Simulation summary

formula  space group  functional  energy relative to the P42/mcm structure [meV/atom]
O3Y2  P42/nnm, #134  SevenNet-l3i5 (machine-learned potential)  146.0